Computed values

Crystal & Symmetry & Functional & Remark & Mixing energy relative to BaZrS3 and BaHfS3 in the Pnma structure [meV per atom] \\
\hline
Ba4Hf3ZrS12 & P-1 & rev-vdW-DF2 & doubtful: it includes the strain energy of another functional's geometry & -0.104 \\